CsNi2S2 (space group I4/mmm); DFT-PBE; largest atomic moment: 0.61 μB; magnetisation: 0.00 T; size of the spin polarisation at Fermi level: 0.0 %; lead of parallel spins over the best other order: 0.0 meV per magnetic atom
ZnAl2O4 spinel (space group Fd-3m), ion: O, by: vacancy, directions: 1; r2SCAN (on a learned potential's structures, which DFT didn't relax again where its forces were small, with any size correction from that potential's own relaxations); migration barrier for O by vacancies: 1.44 eV